RPBE predicts that the (10-11) facet of HfZrN (space group P3m1, No. 156) (remark: on the ZrN side of (10−11), next to Hf and Zr, at a higher saddle than the lowest, with the bond at 1.84 Å) has a N<sub>2</sub> dissociation TS energy (RPBE) of -1.906 eV.

RPBE predicts that the (001) surface of Mn4FeGa (space group C2/m) (remark: on the Mn side of (001), next to Fe and Mn, at a higher saddle than the lowest, with the bond at 1.79 Å) has a N<sub>2</sub> dissociation TS energy (RPBE) of 0.627 eV.

RPBE predicts that the (1 0 0) facet of SrNi<sub>2</sub>Si (space group Pmmn, No. 59) (remark: on (100), next to Ni, Si and Sr, at a higher saddle than the lowest, with the bond at 1.43 Å) has a N<sub>2</sub> dissociation TS energy (RPBE) of 1.49 eV.

RPBE predicts that a (001)-oriented surface of PrRu2B (space group Pnma) (remark: on (001), next to B and Ru, at a higher saddle than the lowest, with the bond at 1.24 Å) has a N<sub>2</sub> dissociation TS energy (RPBE) of 0.882 eV.

RPBE gives the (1 1 2) facet of Ca<sub>2</sub>Cu<sub>3</sub>AlGe<sub>4</sub> (space group P-4m2, No. 115) (remark: on (112), next to Al, Ca, Cu and Ge, at a higher saddle than the lowest, with the bond at 1.25 Å) a N<sub>2</sub> dissociation TS energy (RPBE) of 2.411 eV.

RPBE predicts that the (1 1 2) facet of CeThSi<sub>4</sub> (space group I-4m2, No. 119) (remark: on (112), next to Ce, Si and Th, at a higher saddle than the lowest, with the bond at 1.97 Å) has a N<sub>2</sub> dissociation TS energy (RPBE) of 1.141 eV.

RPBE predicts that the (0 0 1) facet of Ti<sub>2</sub>AlGe<sub>3</sub> (space group Amm2, No. 38) (remark: on the first side of (001), next to Ge and Ti, at a higher saddle than the lowest, with the bond at 1.26 Å) has a N<sub>2</sub> dissociation TS energy (RPBE) of 1.723 eV.

RPBE predicts that the (111) surface of GdCo2Ni2B (space group Cmm2) (remark: on the Gd side of (111), next to Co and Gd, at a higher saddle than the lowest, with the bond at 1.27 Å) has a N<sub>2</sub> dissociation TS energy (RPBE) of 0.778 eV.

RPBE gives the (012) surface of ScHf3Si4 (space group Pm) (remark: on the ScHfSi2 side of (012), next to Hf, Sc and Si, at a higher saddle than the lowest, with the bond at 1.89 Å) a N<sub>2</sub> dissociation TS energy (RPBE) of 0.876 eV.